Calculated properties

DFT-PBEsol run on InSbO4 in P-4m2, at 2 GPa (remark: doubtful) finished: DOS within ~0.2 eV of E_F = 0.024 states/eV per atom
DFT-PBEsol run on MnZnO3 in R32, +3% biaxial strain in the (0001) plane, other dimensions held finished: average nearest-neighbor distance = 1.942 angstrom, minimum distance from Zn to its nearest neighbors = 2.020 angstrom, longest center-to-vertex distance in the Zn coordination polyhedron = 2.296 angstrom